Simulation summary

Crystal, Symmetry, System, Functional, Remark, Result
vacuum-separated Hf0.5Zr0.5O2 (010) slab containing 6 cation planes and constructed from the non-centrosymmetric orthorhombic structure (space group Pca2_1), -, "polarization along c, alternating Hf and Zr planes, 1 O per 27 Å² cell on each surface replaced by 2 Cl each", one-shot HSE06 on r²SCAN+rVV10 orbitals and geometries, not checked against measurements; the bare film is only metastable, "reaction energy relative to the bare film per O replaced by 2 Cl, consuming HCl and releasing H2O (negative if favorable) -1.339 eV; ionisation potential shift relative to the clean slab (measured from the bulk valence band maximum, averaged over the two faces) 1.16 eV"
CoSi, "P213, cubic", "freestanding 1.75-nm-thick (100)-oriented thin film, film of 32 atomic layers, two mixed Co/Si surfaces cut 0.87 Å above the underlying Co/Si layer, top surface covered with an ordered fluorine adlayer of 5.2 atoms nm⁻²", r2SCAN meta-GGA, "magnetic here, unlike the bulk, perhaps spuriously", adsorbate height h_F measured from the film's topmost atom 1.59 Å; shortest F–Si adsorbate–substrate distance 1.63 Å
interstitial H in amorphous In-Sn-Zn oxide (In:Sn:Zn = 1:1:1), -, "mean over sites, Fermi level at the conduction band minimum, against ½H2", HSE06 (relaxed in HSE06), a learned potential made the glass; not checked against measurements, formation energy in charge state +1 -0.98 eV; defect formation energy ΔEf(q = -1) with q = -1 limited to hydride geometries 1.40 eV
amorphous In-Ga oxide (In:Ga = 1:1), -, "O atom (bonded to 2 In and 1 Ga; 2.60 Å from the defect) at an O vacancy (charge 0; the missing O was bonded to 3 Ga; nearest metals Ga at 1.4 Å, Ga at 1.9 Å, Ga at 2.3 Å, In at 3.4 Å and Ga at 3.7 Å)", LAK on r²SCAN geometries, "such values missed their lab check; a learned potential made the glass; the sign means little, as η is near 1", ¹⁷O C_Q 4.41 MHz
SiH2Br2* → SiH2Br* + Br* on the Si-terminated Mo5Si3(110) surface, -, -, harmonic transition-state theory on r²SCAN+rVV10//rev-vdW-DF2, the same calculation in rev-vdW-DF2 missed its lab check on barriers; it probably has a faster way to split, log₁₀ of the forward rate constant kf (s⁻¹) at 200 °C 4.3; log₁₀ of the forward rate constant kf (s⁻¹) at 300 °C 5.7; log₁₀ of the forward rate constant kf (s⁻¹) at 400 °C 6.8; log10 of the reverse reaction rate per site in s⁻¹ at unit coverages and 300 °C -3.2; log10 of the reaction probability per incident gas molecule at 300 °C 0.0
Ti, "P63/mmc, hexagonal", "loosely packed step along the [1-100] direction on the (0001) facet, stepped (11-27) face without reconstruction, monolayer steps, 5.1 Å terrace width, two alternating steps averaged, mean of the 8-coordinate Ti atoms counting bonds up to 3.41 Å", DFT (PBEsol), -, outward relaxation perpendicular to the vicinal surface relative to the bulk-terminated position -0.07 Å; mean bond-length relaxation (d − d_bulk)/d_bulk -1.7 %; εd − EF (occupied states only) -1.00 eV
2H-MoSe2, "P63/mmc, hexagonal", strontium-for-molybdenum substitution (Sr_Mo), DD-RSH-CAM, a further charge may be stable; a charge may not be stable, lower limit of the stable charge states -2 e
a single P adatom on Zn(0001), -, -, RPBE, not checked against measurements, adsorption energy relative to the free atom (negative = bound) -3.031 eV